First-principles data

compound; space group; case; method; result
CoNiSi₄; No. 123; point defect V_Ni[0], 24-site supercell, all Δμ = 0 relative to the elemental phases; SevenNet-0 (machine-learned potential); formation energy E_f 1.91 eV
akdalaite (HAl₅O₈); -; point defect Ge_Al (site 1 of 3), sublattice concentration 1/10; r2SCAN+rVV10; "calculated largest gap near E_F 2.740 eV; calculated HOMO-LUMO gap 0.000 eV"